First-principles data

## bare W(110), reaction ZrCp(NMe2)3 → C11H22N3Zr* + H* (by C-H scission; ZrCp(NMe2)3 = (cyclopentadienyl)tris(dimethylamido)zirconium) at a full inhibitor layer of (dimethylamino)trimethylsilane (bound by SiMe3(NMe2) → SiC5H14N* + ½ H2; 2.0 per nm²), less one molecule per cell,, 1.48 nm² cell
optB88-vdW//r²SCAN+rVV10 results
remark: not checked against measurements
reaction energy from the separated reactants to the adsorbed products: -2.04 eV

## bare Cu(111), tricarbonyl(trimethylenemethane)ruthenium adsorbed on a full inhibitor layer of (dimethylamino)dimethyl(octyl)silane (bound by SiMe2(nOct)(NMe2) → SiC12H28N* + ½ H2; 1.3 per nm²), less one molecule per cell,, 1.48 nm² cell
optB88-vdW//r²SCAN+rVV10 results
remark: not checked against measurements
energy of molecular adsorption, with negative values meaning bound: -0.71 eV

## amorphous HfO₂ with 6.7 OH per 100 Å² of surface, reaction O-H* + CoCp(CO)2 → O-Co(CO)2* + CpH (CoCp(CO)2 = dicarbonyl(cyclopentadienyl)cobalt), 1.19 nm² surface unit cell
HSE06-D3(BJ)//r²SCAN+rVV10 results
remark: not checked against measurements; one patch of a glass that a learned potential made; other bonds change too
reaction energy from the separated reactants to the adsorbed products: 0.51 eV
overall reaction energy, separated reactants to separated products: 0.54 eV
product desorption energy: 0.03 eV

## amorphous Al2O3 with 7.2 OH per nm², carrying the product of Ru(chd)(CO)3 → Ru(chd)(CO)2* + CO, H2 adsorbed, 1.11 nm² cell
optB88-vdW//r²SCAN+rVV10 results
remark: not checked against measurements; one patch of a glass that a learned potential made; the slab has a lower form
energy of molecular adsorption, with negative values meaning bound: -0.13 eV

## amorphous SiO₂ with 4.1 OH per 100 Å² of surface, reaction [C6H5O3P]H* + MoO2Cl2 → [C6H5O3P]MoO2Cl* + HCl at a full inhibitor layer of phenylphosphonic acid (bound by PhPO3H2 + OH* → PC6H6O3* + H2O; 3.4 per nm²), less one molecule per cell,, 1.45 nm² surface unit cell
HSE06-D3(BJ)//r²SCAN+rVV10 results
remark: not checked against measurements; a chelated product may be lower; one patch of a glass that a learned potential made; the slab has a lower form
reaction energy from the separated reactants to the adsorbed products: -0.64 eV
overall reaction energy, separated reactants to separated products: -0.31 eV

## AlN(0001), with NH2 on three in four of the top Al atoms and NH3 on the rest, carrying the product of N-H* + Ru(dmpd)2 → N-Ru(dmpd)* + Hdmpd, H2 adsorbed, 1.00 nm² surface unit cell
transition-state theory on HSE06-D3(BJ)//r²SCAN+rVV10 results
remark: not checked against measurements; the polar slab has an unscreened field; the precursor's own reaction is doubtful; the reference surface relaxed to a lower form
log10 of the rate coefficient for molecular desorption in s⁻¹ at 150 °C: 11.8
log10 of the rate coefficient for molecular desorption in s⁻¹ at 250 °C: 11.8
log10 of the rate coefficient for molecular desorption in s⁻¹ at 350 °C: 11.8
log10 of the rate coefficient for molecular desorption in s⁻¹ at 450 °C: 11.8

## β-Si3N4(0001) with 6.0 OH and 6.0 NH per nm², carrying the product of O-H* + Mo(MeCp)(CO)2(NO) → O-Mo(CO)2(NO)* + MeCpH, H2 adsorbed, 1.50 nm² supercell, gas pressure 10 Pa
transition-state theory on rev-vdW-DF2//r²SCAN+rVV10 results
remark: not checked against measurements; the precursor's own reaction is doubtful; the slab has a lower form
log10 of the equilibrium fractional coverage by the intact molecule at 250 °C, ignoring reactions: -9.4

## bare Ru(0001), reaction HfCp2Me2 → C12H15Hf* + H* (by C-H scission; HfCp2Me2 = bis(cyclopentadienyl)dimethylhafnium) at a full inhibitor layer of bis(dimethylamino)dimethylsilane (bound by SiMe2(NMe2)2 → SiC6H17N2* + ½ H2; 1.9 per nm²), 1.57 nm² cell
r²SCAN+rVV10 results
remark: an unconfirmed saddle; the inhibitors move aside, over an unknown barrier
d(C–H) of the reacting pair at the TS: 1.55 angstrom
d(H–Ru) of the reacting pair at the TS: 1.68 angstrom
d(C–Ru) of the reacting pair at the TS: 2.13 angstrom

## TiN(111), with a full layer of F in the places of the next N, MoO2Cl2 adsorbed, 0.93 nm² cell
RPBE//r²SCAN+rVV10 results
remark: not checked against measurements; includes a rearrangement of the surface
energy of molecular adsorption, with negative values meaning bound: 1.14 eV

## amorphous WO₃, OH coverage 4.1 nm⁻² (native WOx model), tricarbonyl(1,3-cyclohexadiene)ruthenium adsorbed, 1.46 nm² supercell, gas pressure 10 Pa
transition-state theory on HSE06-D3(BJ)//r²SCAN+rVV10 results
remark: not checked against measurements; one patch of a glass that a learned potential made
log10 of the equilibrium fractional coverage by the intact molecule at 250 °C, ignoring reactions: -5.7

## bare (110) face of molybdenum, inhibitor layer of 1-hexene (bound by BuCHCH2 → BuCHCH2*), 1.54 nm² surface unit cell
optB88-vdW//r²SCAN+rVV10 results
remark: r2SCAN+rVV10 missed its lab check on layers' densities and losses; another form of the layer is likelier
differential adsorption reaction energy per molecule, 0 → 0.7 molecules/nm² (negative = exothermic): -2.02 eV

## 4H-SiC(0001), with one H on each top Si atom, reaction Ru(dmbd)(CO)3 → Ru(dmbd)(CO)2* + CO (Ru(dmbd)(CO)3 = tricarbonyl(2,3-dimethylbutadiene)ruthenium), 0.98 nm² cell, gas at 10 Pa
transition-state theory on HSE06-D3(BJ)//r²SCAN+rVV10 results
remark: r2SCAN+rVV10 missed its lab check on sticking probabilities; on the hexagonally stacked one of this polytype's two terraces
log10(r_net / s⁻¹) per site at 150 °C, competing reactions neglected: -13.8
log10(r_net / s⁻¹) per site at 250 °C, competing reactions neglected: -11.2
log10(r_net / s⁻¹) per site at 350 °C, competing reactions neglected: -9.4
log10(r_net / s⁻¹) per site at 450 °C, competing reactions neglected: -8.0